formula  space group  system  theory  remark  result
rhombohedral SnHgSeTe  R3m, No. 160  freestanding sheet, 4-layer stack  PBE+D3(BJ)  -  average distance from each atom to its closest neighbor 2.786 Å; thickness t measured between outermost atomic centres 29.09 Å; average interlayer spacing 7.975 Å
breithauptite (nickel antimonide)  -  (11-20) surface plane, thickness t = 7.8 Å  r²SCAN  -  average distance from each atom to its closest neighbor 2.513 Å; slab thickness between the outermost nuclei 5.997 Å; minimum atomic pair distance r_min 2.469 Å
rhombohedral Co2PdNi(11-20) surface  R-3m, No. 166  thickness t = 3.8 Å  GGA-PBEsol  -  average distance from each atom to its closest neighbor 2.343 Å; slab thickness between the outermost nuclei 2.796 Å; minimum atomic pair distance r_min 2.178 Å
Ga2Al2GeO8  C2/m  (001) surface, 15.2 Å film  r²SCAN  -  average distance from each atom to its closest neighbor 1.818 Å; slab thickness between the outermost nuclei 14.52 Å; minimum atomic pair distance r_min 1.731 Å
hexagonal MnZn3(0001) surface  P6_3/mmc, No. 194  thickness t = 4.3 Å  GGA-PBE  -  average distance from each atom to its closest neighbor 2.605 Å; slab thickness between the outermost nuclei 2.583 Å; minimum atomic pair distance r_min 2.605 Å
orthorhombic TiSi (titanium monosilicide)  Cmmm, No. 65  (010) surface plane, thickness t = 16.5 Å  GGA-PBEsol  -  average distance from each atom to its closest neighbor 2.616 Å; slab thickness between the outermost nuclei 14.47 Å; minimum atomic pair distance r_min 2.615 Å
vacancy-ordered double perovskite cesium hexabromostannate(111) surface  Fm-3m, No. 225  thickness t = 12.5 Å  GGA-PBEsol  -  average distance from each atom to its closest neighbor 2.871 Å; slab thickness between the outermost nuclei 9.273 Å; minimum atomic pair distance r_min 2.614 Å
Ge2N2O  Cmc21  (010) surface, 8.8 Å film  GGA-PBE  -  average distance from each atom to its closest neighbor 1.785 Å; slab thickness between the outermost nuclei 7.369 Å; minimum atomic pair distance r_min 1.731 Å
high-temperature clinoenstatite (MgSiO3)  C2/c  (001) surface, 7.4 Å film  r²SCAN  -  average distance from each atom to its closest neighbor 1.688 Å; slab thickness between the outermost nuclei 6.130 Å; minimum atomic pair distance r_min 1.547 Å
monoclinic Hf6Al2CN(110) surface  C2/m, No. 12  thickness t = 9.5 Å  GGA-PBEsol  -  average distance from each atom to its closest neighbor 2.303 Å; slab thickness between the outermost nuclei 8.379 Å; minimum atomic pair distance r_min 2.037 Å
Mg5ZnO6  -  (100) slab, about 13 Å thick, with copper in place of the outermost magnesium  GGA-PBEsol  -  average distance from each atom to its closest neighbor 2.105 Å; thickness t measured between outermost atomic centres 10.67 Å; nearest-neighbour distance from a substitution site to the rest of the slab 2.109 Å
tetragonal In2GaP3(100) surface  I-4m2, No. 119  thickness t = 4.1 Å  GGA-PBE  -  average distance from each atom to its closest neighbor 2.423 Å; slab thickness between the outermost nuclei 2.637 Å; minimum atomic pair distance r_min 2.312 Å
rock salt indium nitride(110) surface  -  thickness t = 10.0 Å  GGA-PBE  -  average distance from each atom to its closest neighbor 2.269 Å; slab thickness between the outermost nuclei 8.249 Å; minimum atomic pair distance r_min 2.211 Å
tetragonal In2GaAs3(100) surface  I-4m2, No. 119  thickness t = 6.3 Å  GGA-PBEsol  -  average distance from each atom to its closest neighbor 2.552 Å; slab thickness between the outermost nuclei 4.819 Å; minimum atomic pair distance r_min 2.458 Å
rhombohedral TiSiC2(11-20) surface  R3m, No. 160  thickness t = 6.3 Å  GGA-PBEsol  -  average distance from each atom to its closest neighbor 1.876 Å; slab thickness between the outermost nuclei 4.984 Å; minimum atomic pair distance r_min 1.809 Å
orthorhombic SrMgO2(001) surface  Pnma, No. 62  thickness t = 5.7 Å  GGA-PBE  -  average distance from each atom to its closest neighbor 2.026 Å; slab thickness between the outermost nuclei 4.445 Å; minimum atomic pair distance r_min 1.893 Å
NiAl3  C2/m  (010) surface, 5.6 Å film  GGA-PBEsol  -  average distance from each atom to its closest neighbor 2.520 Å; slab thickness between the outermost nuclei 4.389 Å; minimum atomic pair distance r_min 2.419 Å
Bi2OS2  -  freestanding sheet  r²SCAN  -  average distance from each atom to its closest neighbor 2.380 Å; thickness t measured between outermost atomic centres 3.423 Å; cell length a 4.237 Å; b lattice parameter 10.37 Å; Bi–neighbour distance averaged over the 3 closest atoms 2.452 Å
TiS (titanium monosulfide)  -  (10-10) slab, about 8 Å thick, with selenium in place of the outermost sulfur  GGA-PBE  -  average distance from each atom to its closest neighbor 2.427 Å; thickness t measured between outermost atomic centres 8.012 Å; nearest-neighbour distance from a substitution site to the rest of the slab 2.613 Å
cubic Fe3Sn(110) surface  Fm-3m, No. 225  thickness t = 6.3 Å  GGA-PBEsol  -  average distance from each atom to its closest neighbor 2.520 Å; slab thickness between the outermost nuclei 4.768 Å; minimum atomic pair distance r_min 2.471 Å
bcc mercury(001) surface  -  thickness t = 3.8 Å  GGA-PBE  -  average distance from each atom to its closest neighbor 3.477 Å; slab thickness between the outermost nuclei 2.164 Å; minimum atomic pair distance r_min 3.477 Å
hexagonal ScCuSi(10-10) surface  P-62m, No. 189  thickness t = 21.9 Å  GGA-PBEsol  -  average distance from each atom to its closest neighbor 2.532 Å; slab thickness between the outermost nuclei 20.97 Å; minimum atomic pair distance r_min 2.398 Å
PtNi2  I4/mmm  (100) surface, 6.6 Å film  DFT-LDA  doubtful: the cell's symmetry or starting geometry may have kept it from a lower structure  average distance from each atom to its closest neighbor 2.395 Å; slab thickness between the outermost nuclei 5.169 Å; minimum atomic pair distance r_min 2.302 Å
fluorite-type cobalt disilicide(111) surface  Fm-3m, No. 225  thickness t = 6.2 Å  GGA-PBEsol  -  average distance from each atom to its closest neighbor 2.275 Å; slab thickness between the outermost nuclei 4.413 Å; minimum atomic pair distance r_min 2.269 Å
orthorhombic K2AgTaS4(010) surface  Fddd, No. 70  thickness t = 6.8 Å  GGA-PBE  -  average distance from each atom to its closest neighbor 2.536 Å; slab thickness between the outermost nuclei 5.234 Å; minimum atomic pair distance r_min 2.286 Å
orthorhombic WMo(001) surface  Imma, No. 74  thickness t = 4.4 Å  GGA-PBEsol  -  average distance from each atom to its closest neighbor 2.561 Å; slab thickness between the outermost nuclei 2.111 Å; minimum atomic pair distance r_min 2.561 Å
orthorhombic WMoN2(100) surface  Imm2, No. 44  thickness t = 7.2 Å  GGA-PBE  -  average distance from each atom to its closest neighbor 2.126 Å; slab thickness between the outermost nuclei 5.616 Å; minimum atomic pair distance r_min 2.070 Å
Y2Sc3N5  Immm  (010) surface, 7.0 Å film  GGA-PBEsol  -  average distance from each atom to its closest neighbor 2.247 Å; slab thickness between the outermost nuclei 4.593 Å; minimum atomic pair distance r_min 2.206 Å
SiC  P3m1  (11-20) surface, 6.2 Å film  GGA-PBE  -  average distance from each atom to its closest neighbor 1.718 Å; slab thickness between the outermost nuclei 4.769 Å; minimum atomic pair distance r_min 1.357 Å
rhombohedral TlAuP2(11-20) surface  R3m, No. 160  thickness t = 4.0 Å  GGA-PBEsol  -  average distance from each atom to its closest neighbor 2.364 Å; slab thickness between the outermost nuclei 3.059 Å; minimum atomic pair distance r_min 2.290 Å
rhombohedral Sb2S3 (antimony trisulfide)  R-3m, No. 166  freestanding sheet, 2-layer stack  PBE+D3(BJ)  -  average distance from each atom to its closest neighbor 2.704 Å; thickness t measured between outermost atomic centres 15.58 Å; average interlayer spacing 9.088 Å
ScN (scandium nitride)  -  (001) slab, about 11 Å thick, with aluminum in place of the outermost scandium  GGA-PBEsol  -  average distance from each atom to its closest neighbor 2.099 Å; thickness t measured between outermost atomic centres 8.781 Å; nearest-neighbour distance from a substitution site to the rest of the slab 1.990 Å